DFT results

RPBE predicts that the (11-20) surface of 2H-CuAlO2 (space group P63/mmc) (7.1 Å film) (remark: doubtful: it includes the strain energy of another functional's geometry) has a surface formation energy of 1.08 J m⁻².
LDA predicts that the Sn₂SSe (112̄0) surface (space group #166) (10.5 Å slab) (remark: doubtful: it includes the strain energy of another functional's geometry) has a surface formation energy of 0.56 J m⁻².
EAM (force field) predicts that the CoFe (112̄0) surface (space group #187) (6.1 Å slab) has a surface formation energy of 2.05 J m⁻².
PBEsol gives the B1 barium monotelluride (110) surface (14.7 Å slab) a surface formation energy of 0.56 J m⁻².
r2SCAN+D3(BJ)-ATM predicts that the InScN₂ (010) surface (space group #8) (5.3 Å slab) (remark: doubtful: it includes the strain energy of another functional's geometry) has a surface formation energy of 1.79 J m⁻².
LDA gives the stannous sulfide (010) surface (space group #62) (6.0 Å slab) a surface formation energy of 0.65 J m⁻².
r2SCAN predicts that the magnesium metasilicate ilmenite (0001) surface (18.3 Å slab) has a surface formation energy of 1.25 J m⁻².
WC predicts that the gallium monoarsenide (110) surface (16.3 Å slab) (remark: doubtful: it includes the strain energy of another functional's geometry) has a surface formation energy of 0.72 J m⁻². In the lab, it shows a surface energy of 0.76 J/m² ((110) face, fracture surface energy).
PBE+D3(BJ) gives the B1 indium monoarsenide (001) surface (11.3 Å slab) (remark: doubtful: it includes the strain energy of another functional's geometry) a surface formation energy of 0.57 J m⁻². Experimentally, InAs (F-43m) has a surface energy of 0.43 J/m² (single crystal, (110) face, indentation).
optB88-vdW predicts that the FeNi₂ (001) surface (space group #10) (12.1 Å slab) (remark: doubtful: it includes the strain energy of another functional's geometry) has a surface formation energy of 2.59 J m⁻².
PBEsol predicts that the monoclinic trinickel tetraselenide (001) surface (15.8 Å slab) has a surface formation energy of 1.04 J m⁻².
PBEsol gives the Sn₂GeSeTe₂ (112̄0) surface (space group #156) (6.5 Å slab) (remark: doubtful: it includes the strain energy of another functional's geometry) a surface formation energy of 0.40 J m⁻².
revPBE predicts that the (001) surface of Sc2TaNbO8 (space group Immm) (3.4 Å film) (remark: doubtful: it includes the strain energy of another functional's geometry) has a surface formation energy of 0.81 J m⁻².
PBE predicts that the hafnium(IV) silicate (110) surface (space group #141) (9.3 Å slab) (remark: doubtful: it includes the strain energy of another functional's geometry) has a surface formation energy of 1.17 J m⁻².
r2SCAN+D3(BJ)-ATM gives the (001) surface of HfTiN2 (space group Pmmn) (15.8 Å film) a surface formation energy of 2.78 J m⁻².
PBE predicts that the ZrSnS₄ (110) surface (space group #74) (5.1 Å slab) has a surface formation energy of 0.33 J m⁻².
PET-OMat-S (machine-learned potential) predicts that the FeCoB (110) surface (space group #69) (7.1 Å slab) has a surface formation energy of 2.63 J m⁻².
PBEsol gives the 4H-zinc monoselenide (101̄0) surface (3.4 Å slab) a surface formation energy of 0.33 J m⁻². As measured, ZnSe (F-43m) has a surface energy of 0.6 J/m² ((110) face, fracture energy, fracture experiments).
r2SCAN gives the TiNbB₂ (010) surface (space group #38) (6.5 Å slab) a surface formation energy of 3.72 J m⁻².
MACE-MPA-0 (machine-learned potential) gives the corundum divanadium trioxide (0001) surface (9.5 Å slab) a surface formation energy of 1.30 J m⁻².
PBE gives the (11-20) surface of GeSiC2 (space group R3m) (6.3 Å film) (remark: doubtful: it includes the strain energy of another functional's geometry) a surface formation energy of 1.74 J m⁻².
LDA gives the B2 CuZn (110) surface (10.5 Å slab) (remark: doubtful: it includes the strain energy of another functional's geometry) a surface formation energy of 1.93 J m⁻².
PBEsol gives the (110) surface of tetragonal WSi2 (space group I4/mmm) (11.3 Å film) a surface formation energy of 2.54 J m⁻².
LDA gives the brookite titanium(IV) oxide (010) surface (space group #61) (13.8 Å slab) (remark: doubtful: it includes the strain energy of another functional's geometry) a surface formation energy of 1.28 J m⁻². Experimentally, TiO2 (brookite, Pbca) has a mean surface energy of 1 J/m² (calorimetry).